{"formula": "U3O8(OH)2", "sg": "P-1, triclinic", "xc": "r2SCAN", "ΔHf [eV per atom]": -2.80}
{"formula": "HfFeAl5", "sg": "P4/mmm", "xc": "r2SCAN", "ΔHf [eV per atom]": -0.34}
{"formula": "BiInSeS2", "sg": "P2_1/m, monoclinic", "xc": "r2SCAN", "ΔHf [eV per atom]": -0.56}
{"formula": "ZrAl3-type Pd3In", "sg": "I4/mmm", "xc": "r2SCAN", "ΔHf [eV per atom]": -0.50}
{"formula": "ZrMn6GaSn5", "sg": "P-6m2, hexagonal", "xc": "r2SCAN", "ΔHf [eV per atom]": -0.16}
{"formula": "MgTiF6", "sg": "R-3, rhombohedral", "xc": "r2SCAN", "ΔHf [eV per atom]": -3.77}
{"formula": "NaTl3F6", "sg": "Fm-3m", "xc": "r2SCAN", "ΔHf [eV per atom]": -2.21}
{"formula": "LiBrO4·3H2O", "sg": "P6_3mc, hexagonal", "xc": "r²SCAN+rVV10", "ΔHf [eV per atom]": -0.82}
{"formula": "K3YSb2O6", "sg": "P-3m1, trigonal", "xc": "r2SCAN", "ΔHf [eV per atom]": -2.18}
{"formula": "Ba2HBr2F", "sg": "P4/nmm, tetragonal", "xc": "r2SCAN", "ΔHf [eV per atom]": -2.56}
{"formula": "GaAl2(PO4)3", "sg": "C2, monoclinic", "xc": "r2SCAN", "ΔHf [eV per atom]": -2.68}
{"formula": "Cu2ZnSiSe3S", "sg": "Cm, monoclinic", "xc": "r2SCAN", "ΔHf [eV per atom]": -0.53}
{"formula": "Ag2BeSnTe4", "sg": "I-4", "xc": "HSEsol", "ΔHf [eV per atom]": -0.27}
{"formula": "K6MgH8", "sg": "Fm-3m, cubic", "xc": "r2SCAN", "ΔHf [eV per atom]": -0.28}
{"formula": "Th4Ge3Se", "sg": "I4/mmm, tetragonal", "xc": "r2SCAN", "ΔHf [eV per atom]": -1.19}
{"formula": "HfTi3O8", "sg": "P2/c, monoclinic", "xc": "HSE06", "ΔHf [eV per atom]": -3.28}
{"formula": "Ca3Al3SbSi2O14", "sg": "P321, trigonal", "xc": "r2SCAN", "ΔHf [eV per atom]": -3.08}
{"formula": "chalcopyrite MgSiAs2", "sg": "I-42d, tetragonal", "xc": "r²SCAN+rVV10", "ΔHf [eV per atom]": -0.41}
{"formula": "SrH4P2O6", "sg": "P-1, triclinic", "xc": "HSE06+D3", "ΔHf [eV per atom]": -1.89}
{"formula": "HfV2O6", "sg": "Pbcn, orthorhombic", "xc": "r²SCAN+U", "ΔHf [eV per atom]": -2.93}
{"formula": "rock-salt MgSe", "sg": "Fm-3m", "case": "no spin", "xc": "r²SCAN+rVV10", "ΔHf [eV per atom]": -1.47, "experiment": "MgSe (rocksalt, Fm-3m): formation enthalpy = -272.3 kJ/mol (298 K)"}
{"formula": "Al2SiS", "sg": "I-42d, tetragonal", "xc": "r2SCAN", "ΔHf [eV per atom]": -0.44}
{"formula": "A15 Ti3Au", "xc": "r2SCAN", "ΔHf [eV per atom]": -0.39}
{"formula": "rock-salt SnS", "xc": "r2SCAN", "ΔHf [eV per atom]": -0.39, "experiment": "SnS (Pnma): formation enthalpy = -24.3 kcal/mol (298 K)"}
{"formula": "Ba(C6H4O2N)(NO3)", "sg": "P-1, triclinic", "xc": "r²SCAN+rVV10", "ΔHf [eV per atom]": -0.68}
{"formula": "ZrV3O9", "sg": "Cc, monoclinic", "xc": "r²SCAN+U", "ΔHf [eV per atom]": -2.67}
{"formula": "Fe2VSi", "sg": "Fm-3m", "xc": "r2SCAN", "ΔHf [eV per atom]": -0.36}
{"formula": "LiMgAl2", "sg": "F-43m, cubic", "xc": "r2SCAN", "ΔHf [eV per atom]": -0.01}
{"formula": "La3YO6", "sg": "Ia-3, cubic", "xc": "r2SCAN", "ΔHf [eV per atom]": -3.71}
{"formula": "MgV2O5", "sg": "Cmcm, orthorhombic", "xc": "HSE06", "ΔHf [eV per atom]": -2.71}
{"formula": "Sr3Sb2O6", "sg": "P-1", "xc": "r2SCAN", "ΔHf [eV per atom]": -2.42}
{"formula": "Ag2InGaTe4", "sg": "I-4, tetragonal", "xc": "r²SCAN+rVV10", "ΔHf [eV per atom]": -0.31}